Formula & Space group & Case & expt. & Method & Result \\
\hline
SnSi2 & P-3m1, no. 164 & - & - & HSE06 & calculated direct gap Eg,dir 0.546 eV \\
TiCoIrAl & Pmmm, no. 47 & +2% (010) biaxial strain, out-of-plane dimension fixed & - & PBE & average nearest-neighbor distance 2.627 Å; min. Al–1NN distance 2.627 Å; d_max from Al to its first coordination shell 2.897 Å \\
Sc2Ge2Se5 & P-3m1, no. 164 & - & - & LDA & calculated direct gap Eg,dir 0.723 eV \\
Sn3Ge5 & P3m1 & +0.75% uniaxial strain along [11-20] & - & GFN1-xTB (tight binding) & atomic volume 27.4 Å3/atom \\
ordered Ta0.5Nb0.5C & P-6m2, no. 187 & -0.75% (0001) biaxial strain & - & PET-MAD-S 1.6 (machine-learned potential) & atomic volume 11.5 Å3/atom \\
ordered In0.5Ga0.375Al0.125N & Pm, no. 6 & - & - & GFN1-xTB (tight binding) & atomic volume 14.9 Å3/atom \\
hexagonal CdTe & - & - & CdTe (F-43m): shear modulus = 14 GPa (polycrystal, 298 K), Young's modulus = 37.3 GPa & revPBE+D3(BJ) & Hill shear modulus 9.91 GPa; Young's modulus E in the Hill approximation 27.67 GPa; c11 56.62 GPa; c12 40.93 GPa; c13 33.72 GPa \\
AuIn2 & Fm-3m & -0.5% biaxial strain in the (001) plane & - & PBEsol+D3(BJ) & density of states within about 0.2 eV of the Fermi energy 0.329 states/eV per atom; mean Fermi speed 11.64 10⁵ m/s; elastic strain energy 0.413 meV/atom; mean biaxial stress (tension positive) -0.582 GPa \\